* Zn4SnGeSi2O12 (R3): DFT (PBEsol) me* 0.26 m0
* 1T-HfSe2 (P-3m1), 2D form, 2-layer stack: PBE+D3(BJ) me* 0.32 m0
* CdSnSiGeO7 (P1): mBJ me* 0.40 m0
* Cu2Ag2SO (Cmm2): PBE+U me* 0.42 m0
* SnGeSi8C10 (P1): DFT (PBE) (remark: doubtful) me* 0.30 m0
* BiSbSe2Te (C2/m): vdW-DF-cx (remark: doubtful: the gap is so narrow that the bands may be inverted) me* 0.11 m0
* ScBi3O4Se2 (Amm2): DFT (PBEsol) me* 0.55 m0
* 3C-AlN: revTPSS me* 0.36 m0